Computed values

RPBE//rev-vdW-DF2 gives the reaction Mo((CH3)3CN)2(N(CH3)2)2* → Mo((CH3)3CN)2(CH3NCH2)(N(CH3)2)* + H* on Mo(110) precovered with 24.0 B per nm² (cell cross-section 1.75 nm^2) (remark: the barrier may be too high, as the path starts above the reactants' lowest state; the search may have missed a lower arrangement of the layer; it binds differently on the clean surface; the clean surface's cell may differ in width) a ΔE_a,app (covered − clean), with gas-phase reference states of 0.55 eV.

RPBE//rev-vdW-DF2 gives the reaction Ru(acac)3* → Ru(CH3C(O)CHC(CH2)O)(acac)2* + H* on Ru(0001) precovered with 5.0 O per nm² (1.59 nm² cell, acac: acetylacetonate) a ΔE_a,app (covered − clean), with gas-phase reference states of 0.84 eV.